{"compound": "hydroxylated monoclinic ZrO2 (001) facet with 7.5 μ-OH groups per nm²", "system": "N atom (in C12H29N3Ta; bonded to C and Ta) of the adsorbed product of the step O-H* + Ta(NtBu)(NEt2)3 → O-Ta(NtBu)(NEt2)2* + HNEt2, coverage 0.93 per nm²", "method": "r²SCAN+rVV10", "remark": "the product may have lower forms", "N–C bond length [Å]": 1.44, "N–Ta bond length [Å]": 1.78, "height z (z = 0 at the top heavy atom of the adsorbate-free surface) [Å]": 2.2}
{"compound": "InGaZnO4 (amorphous, 6.9 surface OH per nm²)", "system": "N atom (in a molecule with no bond to the surface; bonded to 2 C and Si; accepting an H bond from O) of intact adsorbed SiH3(NiPr2), coverage 0.86 per nm²", "method": "r²SCAN+rVV10", "remark": "one small patch, and a learned potential made the glass; the surface is metastable, as it has a lower form", "N–C bond length [Å]": 1.49, "N–Si bond length [Å]": 1.76, "H-to-acceptor distance in the hydrogen bond received from oxygen [Å]": 1.78, "height z (z = 0 at the top heavy atom of the adsorbate-free surface) [Å]": 1.2}